[r2SCAN+rVV10] iron lead silicide Fe₃PbSi₂ [P-6m2]: net magnetic moment μ = 1.16 Bohr magnetons per atom
[r²SCAN] Mn-Fe-Ni compound MnFe₂Ni [R-3m]: net magnetic moment μ = 2.48 Bohr magnetons per atom
[OFR2] scandium cobalt oxide Sc₆CoO₁₂ [R-3]: net magnetic moment μ = 0.16 Bohr magnetons per atom
[HSE06] sodium ruthenium bromide Na₂RuBr₆ [R-3]: net magnetic moment μ = 0.22 Bohr magnetons per atom
[r2SCAN+rVV10] Pt-Ni-Al compound PtNi₂Al [I-4m2]: net magnetic moment μ = 0.23 Bohr magnetons per atom
[rev-vdW-DF2+U] CeSH [P6₃/mmc]: net magnetic moment μ = 0.32 Bohr magnetons per atom
[r2SCAN+D3(BJ)] vanadium zinc bromide VZnBr₄ [C2/m] (remark: not the ground state): net magnetic moment μ = 0.50 Bohr magnetons per atom
[OFR2] indium manganese zinc fluoride In₂MnZnF₆ [Fm-3m], +2% biaxial strain in the (110) plane, other dimensions held: net magnetic moment μ = 0.50 Bohr magnetons per atom